Computed values

Q: What does r²SCAN+rVV10 give for an N atom (bonded to 2 Ni and 3 Al of the surface) of adsorbed atomic N on bare NiAl(110) (coverage 1.08 per nm²) (remark: a bond of the surface opens)?
A: The distance from adsorbate N to the bonded surface Ni atom is 1.86 Å, the shortest N–Al_surf bond distance is 1.94 Å, the maximum bond length r_max(N–Al_surf) is 2.29 Å and the Δz above the uppermost heavy atom of the adsorbate-free surface is 0.3 Å.